Relaxed structures from a DFT study of F at the coincidence interface of Ru(0001) with β-Si3N4(0001)

They can include metastable forms and reference structures, such as a clean host or a free molecule. Learned potentials proposed many of the starting structures, and made any amorphous part.

A periodic cell (FN96Ru150Si72), relaxed in r2SCAN with the first 67 atoms held:
319
Lattice="13.5215 0 0 -6.7608 11.71 0 0 0 24.551" pbc="T T T"
Ru 2.24 0.791 0.638
Ru 4.955 5.45 0.638
Ru -3.128 5.488 0.618
Ru -0.438 5.472 0.638
Ru 6.314 7.772 0.618
Ru -3.189 10.163 0.618
Ru 4.944 0.763 0.735
Ru -0.457 0.888 0.662
Ru -1.814 3.144 0.735
Ru 6.22 3.066 0.662
Ru 9.002 3.11 0.68
Ru 7.588 5.405 0.707
Ru -1.715 7.775 0.707
Ru 0.995 7.759 0.662
Ru 3.627 7.806 0.735
Ru -0.434 10.147 0.68
Ru -5.877 10.243 0.707
Ru 4.95 10.166 0.68
Ru 7.614 0.785 0.839
Ru 10.392 0.82 0.839
Ru 3.578 3.05 0.823
Ru 0.849 3.183 0.823
Ru 2.329 5.48 0.823
Ru -4.508 7.808 0.788
Ru 2.273 10.108 0.839
N 11.282 1.07 21.818
N 2.063 1.39 21.819
N 6.953 1.432 21.818
N 4.525 4.998 21.819
N 0.169 5.326 21.819
N 8.827 5.316 21.804
N -2.257 8.893 21.804
N 2.044 9.211 21.818
N 6.948 9.215 21.804
Si 9.543 3.704 21.879
Si -1.563 5.524 21.944
Si 5.563 6.399 21.944
Si 5.194 9.401 21.879
Si -1.219 10.318 21.879
Si -4.003 11.5 21.944
N 4.497 0.027 22.009
Si 5.221 1.648 21.953
Si -1.186 2.462 21.953
N -2.228 3.9 22.009
Si 2.723 7.603 21.953
N 4.488 7.787 22.009
N 9.013 0.001 23.216
Si 10.805 0.17 23.215
Si 7.971 1.469 23.215
N 8.974 2.833 23.203
N 2.252 3.904 23.213
Si 8.375 6.158 23.232
N -4.508 7.808 23.184
Si -2.761 8.08 23.232
Si 7.904 9.185 23.232
Si 1.502 10.075 23.215
N -0.181 10.261 23.203
N 4.724 10.329 23.203
Si 1.597 2.174 23.281
Si 4.079 4.202 23.281
Si 1.082 5.337 23.281
N -0.166 2.264 23.372
N 4.882 2.631 23.372
N -2.109 6.414 23.38
N 6.606 6.427 23.38
N 2.041 6.818 23.372
N -4.501 10.583 23.38
Ru 10.341 3.922 2.735
Ru 4.986 8.604 2.734
Ru -1.803 10.9 2.735
Ru 0.915 1.543 2.777
Ru 3.597 1.51 2.805
Ru 6.29 1.571 2.786
Ru 11.736 1.579 2.786
Ru -0.493 3.94 2.805
Ru 2.254 3.905 2.818
Ru 4.968 3.926 2.778
Ru 7.651 3.891 2.76
Ru -1.826 6.237 2.842
Ru 0.879 6.246 2.778
Ru 9.012 6.204 2.759
Ru 3.658 6.265 2.806
Ru 6.314 6.271 2.841
Ru -3.116 8.608 2.759
Ru -0.431 8.588 2.761
Ru 2.258 8.567 2.784
Ru 7.626 8.614 2.759
Ru -4.487 10.917 2.842
Ru 6.302 10.947 2.761
Ru 8.995 1.583 2.862
Ru 0.895 10.903 2.861
Ru 3.634 10.941 2.861
Ru 2.25 0.779 4.906
Ru 4.961 0.773 4.931
Ru 7.646 0.779 4.929
Ru 10.37 0.796 4.928
Ru 13.067 0.784 4.924
Ru 0.887 3.118 4.921
Ru 3.617 3.116 4.923
Ru 6.309 3.121 4.924
Ru 9.014 3.144 4.92
Ru 11.707 3.123 4.932
Ru -0.452 5.47 4.906
Ru 2.254 5.48 4.923
Ru 4.962 5.464 4.908
Ru 7.667 5.457 4.904
Ru 10.355 5.453 4.919
Ru -4.508 7.808 4.905
Ru -1.8 7.819 4.902
Ru 0.903 7.808 4.925
Ru 3.609 7.817 4.931
Ru 6.304 7.822 4.918
Ru -3.141 10.146 4.918
Ru -0.47 10.141 4.921
Ru 2.263 10.137 4.929
Ru 4.974 10.137 4.921
Ru 7.65 10.149 4.904
Ru 2.255 3.907 7.041
Ru 9.021 6.265 7.049
Ru -3.172 8.585 7.048
Ru 7.676 8.577 7.048
Ru 0.901 1.571 7.085
Ru 3.61 1.584 7.086
Ru 6.314 1.583 7.084
Ru 9.021 1.563 7.083
Ru 11.736 1.554 7.085
Ru -0.435 3.893 7.086
Ru 4.953 3.9 7.083
Ru 7.671 3.904 7.062
Ru 10.375 3.889 7.067
Ru 0.911 6.246 7.085
Ru 3.589 6.242 7.084
Ru 6.318 6.242 7.068
Ru -1.798 6.256 7.067
Ru -0.452 8.597 7.062
Ru 2.239 8.582 7.083
Ru 4.942 8.592 7.067
Ru -4.512 10.931 7.067
Ru -1.792 10.947 7.066
Ru 0.902 10.936 7.08
Ru 3.605 10.93 7.082
Ru 6.306 10.927 7.06
Ru 2.25 0.813 9.148
Ru 4.934 5.448 9.148
Ru 7.724 5.446 9.148
Ru -0.422 5.455 9.149
Ru 10.357 5.456 9.142
Ru 6.305 7.823 9.142
Ru -1.816 7.869 9.147
Ru -3.141 10.146 9.143
Ru 7.615 10.108 9.147
Ru -0.429 0.758 9.236
Ru 7.665 0.792 9.21
Ru 10.374 0.775 9.211
Ru 4.961 0.853 9.206
Ru -1.744 3.087 9.205
Ru 9.016 3.109 9.198
Ru 6.321 3.155 9.237
Ru -4.507 7.809 9.244
Ru 0.872 7.804 9.236
Ru 3.544 7.776 9.206
Ru 2.243 10.148 9.21
Ru -0.439 10.159 9.196
Ru 4.945 10.158 9.196
Ru 0.9 3.095 9.259
Ru 3.633 3.138 9.26
Ru 2.228 5.483 9.26
Ru -1.821 6.27 11.096
Ru 6.344 6.256 11.095
Ru -4.517 10.903 11.095
Ru 10.492 3.903 11.225
Ru 4.895 8.486 11.226
Ru -1.859 11.039 11.225
Ru 11.72 1.429 11.281
Ru 9.037 1.504 11.26
Ru 6.428 1.631 11.28
Ru 2.255 3.905 11.255
Ru 7.662 3.976 11.303
Ru 9.043 6.059 11.311
Ru -0.511 8.558 11.297
Ru -3.005 8.707 11.312
Ru 2.138 8.657 11.281
Ru 7.486 8.661 11.312
Ru 3.544 10.944 11.259
Ru 6.373 10.897 11.298
Ru 0.944 10.981 11.257
Ru 0.965 1.512 11.354
Ru 3.564 1.652 11.38
Ru -0.348 3.903 11.383
Ru 4.973 3.986 11.351
Ru 0.829 6.224 11.353
Ru 3.552 6.164 11.378
F -4.505 7.809 12.396
N 2.096 1.39 13.221
N 4.511 5.026 13.221
N 0.155 5.298 13.22
N 11.318 1.209 13.321
N 6.818 1.392 13.32
Si 5.107 1.558 13.328
Si -1.204 2.607 13.328
Si 9.391 3.714 13.325
N 8.672 5.266 13.266
Si -1.579 5.598 13.283
Si 5.637 6.377 13.282
Si 2.859 7.549 13.327
N -2.138 8.783 13.268
N 2.151 9.114 13.322
N 6.985 9.374 13.267
Si 5.283 9.528 13.326
Si -1.151 10.179 13.326
Si -4.056 11.448 13.283
N 11.151 3.977 13.36
N 4.629 7.872 13.36
N -2.257 11.574 13.361
N 2.254 3.905 14.522
N 9.014 0.002 14.551
Si 10.764 0.259 14.629
Si 7.916 1.387 14.629
Si 1.571 2.295 14.62
Si 3.99 4.118 14.62
Si 1.201 5.301 14.62
Si 1.603 10.068 14.629
N -0.173 2.518 14.726
N 4.668 2.496 14.726
N 8.945 2.818 14.718
Si 8.287 6.197 14.682
N 2.266 6.7 14.725
N -4.507 7.807 14.736
Si -2.75 7.983 14.682
Si 7.984 9.242 14.682
N -0.151 10.242 14.718
N 4.728 10.363 14.718
N -2.043 6.396 14.75
N 6.56 6.38 14.75
N -4.516 10.647 14.75
N 4.518 0.005 16.115
N 11.27 1.057 16.116
N 2.024 1.432 16.099
N 6.971 1.427 16.116
Si 5.221 1.627 16.144
Si -1.203 2.473 16.144
Si 9.502 3.701 16.13
N 11.266 3.893 16.115
N 4.51 4.942 16.099
N 0.227 5.34 16.098
N 8.781 5.313 16.118
Si -1.535 5.509 16.147
Si 5.537 6.383 16.147
Si 2.742 7.614 16.143
N 4.498 7.816 16.115
N -2.231 8.852 16.119
N 2.04 9.229 16.116
N 6.971 9.257 16.118
Si 5.214 9.439 16.13
Si -1.195 10.283 16.13
Si -4.003 11.531 16.148
N 9.014 0.001 17.53
Si 10.77 0.197 17.541
Si 7.966 1.423 17.541
Si 1.54 2.288 17.54
N 2.253 3.905 17.522
Si 4.01 4.095 17.539
Si 1.21 5.331 17.539
Si 8.298 6.191 17.547
Si -2.749 7.995 17.547
Si 7.972 9.236 17.547
Si 1.545 10.092 17.541
N -0.219 2.459 17.583
N 4.741 2.486 17.582
N 9 2.858 17.564
N -2.017 6.381 17.582
N 6.533 6.364 17.582
N 2.237 6.768 17.582
N -4.507 7.808 17.559
N -0.215 10.27 17.564
N 4.735 10.294 17.563
N -4.517 10.678 17.582
N 4.505 0.004 19.031
N 11.287 1.037 18.983
N 2.018 1.424 18.984
N 6.98 1.452 18.983
Si 5.22 1.622 19.027
Si -1.207 2.476 19.027
Si 9.513 3.712 18.995
N -2.251 3.904 19.031
N 4.519 4.941 18.984
N 0.222 5.349 18.984
N 8.775 5.321 18.979
Si -1.538 5.519 19.025
Si 5.547 6.38 19.025
Si 2.746 7.615 19.027
N 4.505 7.805 19.031
N -2.235 8.844 18.979
N 2.013 9.224 18.983
N 6.98 9.258 18.979
Si 5.217 9.423 18.995
Si -1.211 10.288 18.995
Si -4.011 11.524 19.025
N 9.013 0.001 20.439
Si 10.775 0.182 20.409
Si 7.975 1.437 20.409
Si 1.539 2.287 20.419
N 9.019 2.864 20.423
N 2.253 3.905 20.442
Si 4.011 4.095 20.419
Si 1.209 5.332 20.419
Si 8.296 6.196 20.402
N -4.508 7.808 20.427
Si -2.753 7.992 20.402
Si 7.976 9.235 20.402
Si 1.529 10.094 20.409
N -0.229 10.284 20.424
N 4.73 10.275 20.423
N -0.216 2.463 20.471
N 4.735 2.487 20.471
N -2.03 6.381 20.468
N 6.539 6.375 20.468
N 2.239 6.763 20.471
N -4.512 10.667 20.468

A periodic cell (FN96Ru150Si72), relaxed in r2SCAN with the first 67 atoms held:
319
Lattice="13.5215 0 0 -6.7608 11.71 0 0 0 24.551" pbc="T T T"
Ru 2.24 0.791 0.638
Ru 4.955 5.45 0.638
Ru -3.128 5.488 0.618
Ru -0.438 5.472 0.638
Ru 6.314 7.772 0.618
Ru -3.189 10.163 0.618
Ru 4.944 0.763 0.735
Ru -0.457 0.888 0.662
Ru -1.814 3.144 0.735
Ru 6.22 3.066 0.662
Ru 9.002 3.11 0.68
Ru 7.588 5.405 0.707
Ru -1.715 7.775 0.707
Ru 0.995 7.759 0.662
Ru 3.627 7.806 0.735
Ru -0.434 10.147 0.68
Ru -5.877 10.243 0.707
Ru 4.95 10.166 0.68
Ru 7.614 0.785 0.839
Ru 10.392 0.82 0.839
Ru 3.578 3.05 0.823
Ru 0.849 3.183 0.823
Ru 2.329 5.48 0.823
Ru -4.508 7.808 0.788
Ru 2.273 10.108 0.839
N 11.282 1.07 21.818
N 2.063 1.39 21.819
N 6.953 1.432 21.818
N 4.525 4.998 21.819
N 0.169 5.326 21.819
N 8.827 5.316 21.804
N -2.257 8.893 21.804
N 2.044 9.211 21.818
N 6.948 9.215 21.804
Si 9.543 3.704 21.879
Si -1.563 5.524 21.944
Si 5.563 6.399 21.944
Si 5.194 9.401 21.879
Si -1.219 10.318 21.879
Si -4.003 11.5 21.944
N 4.497 0.027 22.009
Si 5.221 1.648 21.953
Si -1.186 2.462 21.953
N -2.228 3.9 22.009
Si 2.723 7.603 21.953
N 4.488 7.787 22.009
N 9.013 0.001 23.216
Si 10.805 0.17 23.215
Si 7.971 1.469 23.215
N 8.974 2.833 23.203
N 2.252 3.904 23.213
Si 8.375 6.158 23.232
N -4.508 7.808 23.184
Si -2.761 8.08 23.232
Si 7.904 9.185 23.232
Si 1.502 10.075 23.215
N -0.181 10.261 23.203
N 4.724 10.329 23.203
Si 1.597 2.174 23.281
Si 4.079 4.202 23.281
Si 1.082 5.337 23.281
N -0.166 2.264 23.372
N 4.882 2.631 23.372
N -2.109 6.414 23.38
N 6.606 6.427 23.38
N 2.041 6.818 23.372
N -4.501 10.583 23.38
Ru 10.342 3.923 2.735
Ru 4.988 8.604 2.733
Ru -1.804 10.901 2.733
Ru 0.916 1.543 2.777
Ru 3.595 1.511 2.804
Ru 6.289 1.571 2.783
Ru 11.738 1.581 2.785
Ru -0.491 3.94 2.806
Ru 2.254 3.905 2.819
Ru 4.968 3.928 2.777
Ru 7.651 3.893 2.758
Ru -1.825 6.236 2.841
Ru 0.879 6.245 2.777
Ru 9.013 6.203 2.755
Ru 3.659 6.264 2.806
Ru 6.315 6.272 2.839
Ru -3.116 8.609 2.755
Ru -0.43 8.587 2.76
Ru 2.26 8.567 2.783
Ru 7.626 8.614 2.755
Ru -4.487 10.918 2.84
Ru 6.303 10.948 2.761
Ru 8.996 1.585 2.858
Ru 0.896 10.903 2.86
Ru 3.637 10.941 2.857
Ru -0.451 0.785 4.922
Ru 2.251 0.78 4.906
Ru 4.96 0.775 4.925
Ru 7.646 0.783 4.922
Ru 10.375 0.797 4.921
Ru 0.889 3.118 4.925
Ru 3.617 3.117 4.923
Ru 6.31 3.126 4.917
Ru 9.017 3.15 4.914
Ru 11.71 3.125 4.931
Ru -0.452 5.471 4.907
Ru 2.255 5.48 4.922
Ru 4.964 5.466 4.907
Ru 7.667 5.461 4.903
Ru 10.357 5.456 4.918
Ru -4.508 7.808 4.903
Ru -1.801 7.815 4.897
Ru 0.904 7.806 4.916
Ru 3.614 7.817 4.925
Ru 6.307 7.82 4.919
Ru -3.145 10.146 4.913
Ru -0.472 10.142 4.913
Ru 2.267 10.136 4.922
Ru 4.979 10.135 4.917
Ru 7.653 10.15 4.904
Ru 2.256 3.908 7.043
Ru 9.023 6.265 7.045
Ru -3.168 8.587 7.041
Ru -0.449 8.589 7.048
Ru 7.677 8.58 7.045
Ru 0.904 1.571 7.092
Ru 3.612 1.585 7.091
Ru 6.307 1.589 7.064
Ru 9.034 1.573 7.062
Ru 11.743 1.554 7.086
Ru -0.431 3.893 7.093
Ru 4.953 3.905 7.085
Ru 7.674 3.907 7.058
Ru 10.379 3.893 7.066
Ru 0.911 6.248 7.085
Ru 3.592 6.242 7.088
Ru 6.32 6.246 7.079
Ru -1.799 6.255 7.076
Ru 2.24 8.572 7.066
Ru 4.947 8.592 7.067
Ru -4.512 10.932 7.077
Ru -1.804 10.949 7.051
Ru 0.904 10.934 7.062
Ru 3.619 10.935 7.068
Ru 6.311 10.929 7.062
Ru 7.677 0.833 9.145
Ru 10.354 5.47 9.147
Ru 6.323 7.821 9.147
Ru -1.828 7.863 9.146
Ru -3.161 10.135 9.147
Ru -0.474 10.149 9.144
Ru 2.286 10.124 9.149
Ru -0.424 0.751 9.248
Ru 2.254 0.805 9.163
Ru 10.381 0.779 9.204
Ru 4.97 0.851 9.206
Ru -1.741 3.086 9.21
Ru 9.024 3.116 9.196
Ru 6.326 3.17 9.225
Ru -0.425 5.462 9.16
Ru 4.942 5.456 9.158
Ru 7.729 5.461 9.153
Ru -4.505 7.809 9.235
Ru 0.871 7.811 9.238
Ru 3.547 7.776 9.203
Ru 7.627 10.102 9.153
Ru 4.954 10.159 9.203
Ru 0.906 3.092 9.265
Ru 3.638 3.142 9.262
Ru 2.228 5.487 9.264
Ru 0.924 10.967 11.043
Ru -1.842 6.279 11.107
Ru 6.366 6.27 11.108
Ru -4.512 10.885 11.12
Ru 9.038 1.517 11.239
Ru 10.495 3.912 11.221
Ru 4.902 8.481 11.22
Ru 3.55 10.933 11.239
Ru -1.885 11.017 11.191
Ru 11.722 1.423 11.288
Ru 6.445 1.661 11.251
Ru 2.258 3.909 11.259
Ru 4.978 3.998 11.35
Ru 7.686 4.003 11.306
Ru 9.043 6.192 11.311
Ru -3.102 8.641 11.318
Ru -0.554 8.581 11.266
Ru 7.601 8.6 11.309
Ru 2.142 8.669 11.285
Ru 6.389 10.862 11.325
Ru 0.976 1.51 11.363
Ru 3.578 1.664 11.388
Ru -0.344 3.903 11.379
Ru 0.826 6.225 11.354
Ru 3.546 6.176 11.378
F 0.41 10.937 12.966
N 2.131 1.393 13.22
N 4.52 5.03 13.228
N 0.167 5.314 13.221
N 8.693 5.314 13.237
N -2.107 8.826 13.242
N 7.013 9.392 13.222
N 11.31 1.223 13.324
Si 5.133 1.627 13.32
N 6.84 1.657 13.311
Si -1.204 2.613 13.331
Si 9.405 3.759 13.323
Si -1.565 5.612 13.286
Si 5.644 6.383 13.286
Si 2.878 7.556 13.345
N 2.155 9.1 13.345
Si 5.301 9.542 13.312
Si -3.981 11.463 13.283
N 11.166 3.996 13.357
N 4.649 7.883 13.355
N -2.165 11.603 13.352
Si -1.103 10.212 13.453
N 2.254 3.912 14.52
N 8.999 0.025 14.573
Si 10.749 0.268 14.63
Si 7.925 1.452 14.62
Si 1.582 2.298 14.618
Si 3.988 4.125 14.628
Si 1.21 5.312 14.624
Si 8.296 6.228 14.648
N -4.492 7.83 14.572
Si 8.011 9.268 14.633
N -0.166 2.52 14.723
N 4.636 2.493 14.743
N 8.975 2.857 14.716
N -2.027 6.415 14.749
N 6.57 6.39 14.749
N 2.286 6.7 14.738
Si -2.734 8 14.65
Si 1.573 10.067 14.657
N 4.74 10.376 14.704
N -4.476 10.661 14.737
N -0.188 10.074 14.902
N 11.271 1.066 16.116
N 2.023 1.434 16.099
N 6.971 1.449 16.106
Si 5.217 1.623 16.149
Si -1.198 2.479 16.142
Si 9.517 3.729 16.128
N -2.242 3.909 16.115
N 4.515 4.947 16.102
N 8.794 5.345 16.099
N 0.234 5.352 16.101
Si -1.525 5.525 16.149
Si 5.543 6.387 16.145
N 4.513 7.822 16.112
N -2.296 8.845 16.138
N 2.075 9.241 16.141
N 6.992 9.267 16.082
Si 5.228 9.448 16.114
N -2.239 11.707 16.147
Si 2.756 7.624 16.154
Si -1.227 10.24 16.225
Si -3.996 11.537 16.152
N 9.012 0.007 17.539
Si 10.771 0.201 17.538
Si 7.967 1.433 17.534
Si 1.541 2.292 17.539
N 2.256 3.908 17.522
Si 4.013 4.096 17.541
Si 1.217 5.337 17.541
Si 8.289 6.191 17.537
N 8.994 7.805 17.538
Si 7.969 9.243 17.529
N -0.217 2.463 17.583
N 4.738 2.486 17.588
N 9.001 2.874 17.555
N -2.019 6.383 17.588
N 6.53 6.36 17.582
N 2.246 6.771 17.589
Si -2.775 7.984 17.555
Si 1.546 10.094 17.557
N -0.218 10.256 17.626
N 4.749 10.301 17.554
N -4.523 10.683 17.582
N 4.501 0.003 19.049
N 11.287 1.039 18.983
N 2.017 1.426 18.984
N 6.981 1.458 18.98
Si 5.219 1.621 19.03
Si -1.207 2.477 19.027
Si 9.514 3.716 18.993
N -2.25 3.905 19.033
N 4.519 4.942 18.986
N 8.774 5.324 18.973
N 0.224 5.352 18.984
Si -1.537 5.519 19.026
Si 5.546 6.381 19.024
Si 2.75 7.618 19.033
N 4.508 7.807 19.031
N -2.253 8.842 18.986
N 2.023 9.227 18.996
N 6.98 9.258 18.968
Si 5.219 9.426 18.989
Si -1.22 10.283 19.03
Si -4.015 11.525 19.027
N 9.013 0.003 20.443
Si 10.776 0.183 20.407
Si 7.975 1.439 20.407
Si 1.538 2.288 20.419
N 9.018 2.867 20.422
N 2.253 3.905 20.443
Si 4.011 4.095 20.419
Si 1.21 5.332 20.419
Si 8.293 6.194 20.399
N 9.009 7.806 20.425
Si -2.76 7.989 20.407
Si 7.973 9.235 20.397
Si 1.531 10.096 20.414
N -0.227 10.281 20.442
N 4.732 10.276 20.421
N -0.216 2.464 20.472
N 4.736 2.488 20.474
N -2.032 6.38 20.471
N 6.538 6.374 20.468
N 2.241 6.762 20.474
N -4.517 10.667 20.469

A periodic cell (FN96Ru150Si72), relaxed in r2SCAN with the first 67 atoms held:
319
Lattice="13.5215 0 0 -6.7608 11.71 0 0 0 24.551" pbc="T T T"
Ru 2.24 0.791 0.638
Ru 4.955 5.45 0.638
Ru -3.128 5.488 0.618
Ru -0.438 5.472 0.638
Ru 6.314 7.772 0.618
Ru -3.189 10.163 0.618
Ru 4.944 0.763 0.735
Ru -0.457 0.888 0.662
Ru -1.814 3.144 0.735
Ru 6.22 3.066 0.662
Ru 9.002 3.11 0.68
Ru 7.588 5.405 0.707
Ru -1.715 7.775 0.707
Ru 0.995 7.759 0.662
Ru 3.627 7.806 0.735
Ru -0.434 10.147 0.68
Ru -5.877 10.243 0.707
Ru 4.95 10.166 0.68
Ru 7.614 0.785 0.839
Ru 10.392 0.82 0.839
Ru 3.578 3.05 0.823
Ru 0.849 3.183 0.823
Ru 2.329 5.48 0.823
Ru -4.508 7.808 0.788
Ru 2.273 10.108 0.839
N 11.282 1.07 21.818
N 2.063 1.39 21.819
N 6.953 1.432 21.818
N 4.525 4.998 21.819
N 0.169 5.326 21.819
N 8.827 5.316 21.804
N -2.257 8.893 21.804
N 2.044 9.211 21.818
N 6.948 9.215 21.804
Si 9.543 3.704 21.879
Si -1.563 5.524 21.944
Si 5.563 6.399 21.944
Si 5.194 9.401 21.879
Si -1.219 10.318 21.879
Si -4.003 11.5 21.944
N 4.497 0.027 22.009
Si 5.221 1.648 21.953
Si -1.186 2.462 21.953
N -2.228 3.9 22.009
Si 2.723 7.603 21.953
N 4.488 7.787 22.009
N 9.013 0.001 23.216
Si 10.805 0.17 23.215
Si 7.971 1.469 23.215
N 8.974 2.833 23.203
N 2.252 3.904 23.213
Si 8.375 6.158 23.232
N -4.508 7.808 23.184
Si -2.761 8.08 23.232
Si 7.904 9.185 23.232
Si 1.502 10.075 23.215
N -0.181 10.261 23.203
N 4.724 10.329 23.203
Si 1.597 2.174 23.281
Si 4.079 4.202 23.281
Si 1.082 5.337 23.281
N -0.166 2.264 23.372
N 4.882 2.631 23.372
N -2.109 6.414 23.38
N 6.606 6.427 23.38
N 2.041 6.818 23.372
N -4.501 10.583 23.38
Ru 10.341 3.923 2.734
Ru 4.987 8.602 2.734
Ru -1.805 10.901 2.734
Ru 0.917 1.543 2.777
Ru 3.595 1.51 2.805
Ru 6.289 1.571 2.787
Ru 11.738 1.58 2.787
Ru -0.491 3.941 2.805
Ru 2.254 3.905 2.819
Ru 4.967 3.927 2.778
Ru 7.65 3.892 2.76
Ru -1.826 6.236 2.841
Ru 0.879 6.245 2.778
Ru 9.013 6.203 2.755
Ru 3.658 6.264 2.806
Ru 6.313 6.271 2.839
Ru -3.116 8.609 2.755
Ru -0.432 8.587 2.76
Ru 2.259 8.566 2.786
Ru 7.626 8.613 2.755
Ru -4.487 10.917 2.841
Ru 6.302 10.947 2.76
Ru 8.995 1.584 2.858
Ru 0.894 10.902 2.857
Ru 3.635 10.94 2.857
Ru -0.451 0.785 4.918
Ru 2.251 0.779 4.908
Ru 4.959 0.774 4.927
Ru 7.646 0.78 4.922
Ru 10.371 0.796 4.921
Ru 0.889 3.118 4.923
Ru 3.616 3.117 4.926
Ru 6.307 3.123 4.918
Ru 9.016 3.148 4.917
Ru 11.709 3.124 4.927
Ru -0.453 5.47 4.908
Ru 2.254 5.479 4.925
Ru 4.963 5.465 4.909
Ru 7.665 5.461 4.902
Ru 10.357 5.457 4.917
Ru -4.508 7.808 4.902
Ru -1.802 7.815 4.9
Ru 0.902 7.805 4.918
Ru 3.61 7.815 4.926
Ru 6.306 7.818 4.916
Ru -3.145 10.146 4.916
Ru -0.474 10.14 4.918
Ru 2.262 10.137 4.921
Ru 4.977 10.135 4.917
Ru 7.654 10.149 4.902
Ru 2.255 3.907 7.047
Ru 9.021 6.264 7.043
Ru -3.169 8.586 7.043
Ru 7.675 8.578 7.043
Ru 0.902 1.57 7.091
Ru 3.61 1.584 7.093
Ru 6.304 1.591 7.079
Ru 9.021 1.575 7.064
Ru 11.75 1.559 7.079
Ru -0.433 3.893 7.092
Ru 4.954 3.902 7.089
Ru 7.665 3.907 7.053
Ru 10.381 3.893 7.06
Ru 0.91 6.246 7.089
Ru 3.59 6.241 7.092
Ru 6.318 6.244 7.079
Ru -1.799 6.255 7.077
Ru -0.451 8.591 7.053
Ru 2.237 8.569 7.078
Ru 4.944 8.586 7.06
Ru -4.511 10.93 7.078
Ru -1.798 10.949 7.059
Ru 0.892 10.931 7.061
Ru 3.615 10.923 7.063
Ru 6.312 10.931 7.051
Ru 10.353 5.469 9.146
Ru 6.32 7.817 9.147
Ru -1.827 7.862 9.149
Ru -3.151 10.137 9.147
Ru 7.626 10.1 9.149
Ru -0.429 0.752 9.248
Ru 2.25 0.804 9.163
Ru 7.648 0.804 9.155
Ru 10.393 0.785 9.155
Ru 4.965 0.854 9.211
Ru -1.744 3.083 9.21
Ru 9.019 3.138 9.185
Ru 6.327 3.158 9.248
Ru -0.43 5.458 9.164
Ru 4.942 5.452 9.163
Ru 7.724 5.461 9.15
Ru -4.507 7.809 9.232
Ru 0.866 7.806 9.248
Ru 3.541 7.779 9.21
Ru -0.465 10.147 9.184
Ru 2.242 10.126 9.154
Ru 4.97 10.141 9.185
Ru 0.902 3.092 9.266
Ru 3.636 3.139 9.267
Ru 2.226 5.484 9.266
Ru 9.036 1.55 11.149
Ru -1.839 6.277 11.112
Ru 6.36 6.267 11.112
Ru -4.514 10.883 11.112
Ru 3.586 10.922 11.148
Ru 0.905 10.955 11.148
Ru 10.494 3.908 11.221
Ru 4.899 8.481 11.223
Ru -1.864 11.036 11.221
Ru 11.721 1.424 11.3
Ru 6.434 1.635 11.3
Ru 2.255 3.904 11.261
Ru 7.697 3.996 11.315
Ru 9.042 6.193 11.31
Ru -3.115 8.639 11.311
Ru -0.544 8.578 11.307
Ru 7.602 8.597 11.311
Ru 2.134 8.66 11.3
Ru 6.376 10.858 11.31
Ru 0.968 1.508 11.36
Ru 3.569 1.652 11.381
Ru -0.349 3.904 11.381
Ru 4.976 3.989 11.357
Ru 0.827 6.223 11.359
Ru 3.552 6.168 11.376
F 9.015 0.001 12.603
N 2.096 1.39 13.224
N 4.513 5.026 13.223
N 0.154 5.3 13.222
N 8.67 5.288 13.228
N -2.157 8.773 13.231
N 7.004 9.366 13.23
Si 5.126 1.553 13.349
Si -1.22 2.595 13.348
Si 9.378 3.724 13.319
Si -1.582 5.588 13.286
Si 5.629 6.385 13.285
Si 2.855 7.57 13.349
Si 5.297 9.536 13.32
Si -1.155 10.164 13.321
Si -4.047 11.452 13.286
N 11.32 1.198 13.355
N 6.826 1.402 13.355
N 11.143 3.974 13.359
N 4.63 7.882 13.359
N 2.138 9.119 13.355
N -2.251 11.57 13.359
N 2.254 3.906 14.52
Si 1.569 2.297 14.623
Si 3.989 4.117 14.623
Si 1.203 5.302 14.623
Si 8.279 6.206 14.643
N -4.508 7.808 14.582
Si -2.754 7.974 14.644
Si 7.994 9.245 14.644
Si 10.757 0.261 14.681
Si 7.918 1.382 14.682
N -0.172 2.53 14.735
N 4.658 2.493 14.735
N 8.939 2.829 14.715
N -2.044 6.393 14.747
N 6.556 6.383 14.747
N 2.274 6.694 14.734
Si 1.606 10.073 14.682
N -0.158 10.233 14.715
N 4.74 10.364 14.715
N -4.513 10.65 14.747
N 9.014 0.002 14.846
N 4.514 0.005 16.118
N 11.292 1.063 16.149
N 2.02 1.432 16.101
N 6.956 1.444 16.149
Si 9.501 3.71 16.124
N 11.267 3.897 16.117
N 4.511 4.94 16.101
N 0.228 5.343 16.1
N 8.783 5.329 16.094
Si -1.534 5.512 16.147
Si 5.538 6.381 16.147
N 4.5 7.813 16.117
N -2.246 8.848 16.095
N 2.033 9.209 16.15
N 6.982 9.248 16.095
Si 5.221 9.436 16.124
Si -1.202 10.279 16.124
Si -4.006 11.533 16.147
Si 5.212 1.63 16.158
Si -1.197 2.48 16.158
Si 2.744 7.605 16.158
Si 1.541 2.29 17.543
N 2.253 3.905 17.524
Si 4.007 4.097 17.543
Si 1.21 5.329 17.543
Si 8.297 6.192 17.531
N -4.508 7.808 17.522
Si -2.75 7.996 17.531
Si 7.972 9.237 17.531
N 9.014 0.002 17.61
Si 10.769 0.198 17.562
Si 7.965 1.424 17.562
N -0.213 2.472 17.594
N 4.727 2.486 17.594
N 8.999 2.865 17.561
N -2.015 6.384 17.58
N 6.534 6.362 17.581
N 2.245 6.757 17.594
Si 1.545 10.093 17.562
N -0.22 10.267 17.561
N 4.741 10.293 17.561
N -4.521 10.679 17.581
N 4.502 0.004 19.034
N 11.295 1.039 18.997
N 2.017 1.423 18.986
N 6.975 1.458 18.997
Si 5.216 1.623 19.035
Si -1.205 2.48 19.034
Si 9.514 3.716 18.992
N -2.25 3.907 19.034
N 4.52 4.941 18.986
N 8.777 5.326 18.97
N 0.221 5.35 18.986
Si -1.538 5.522 19.024
Si 5.548 6.379 19.024
Si 2.747 7.612 19.034
N 4.506 7.803 19.034
N -2.241 8.844 18.97
N 2.011 9.217 18.997
N 6.982 9.254 18.97
Si 5.219 9.421 18.992
Si -1.214 10.288 18.993
Si -4.013 11.523 19.025
Si 10.775 0.18 20.414
Si 7.977 1.438 20.414
Si 1.539 2.287 20.42
N 9.019 2.867 20.422
N 2.252 3.905 20.443
Si 4.01 4.096 20.419
Si 1.208 5.331 20.419
Si 8.297 6.196 20.397
N -4.508 7.808 20.419
Si -2.754 7.994 20.398
Si 7.975 9.235 20.398
Si 1.527 10.095 20.415
N -0.232 10.283 20.423
N 4.732 10.274 20.422
N 9.013 0.001 20.461
N -0.214 2.467 20.477
N 4.731 2.488 20.477
N -2.03 6.383 20.468
N 6.541 6.374 20.468
N 2.241 6.759 20.477
N -4.514 10.666 20.468
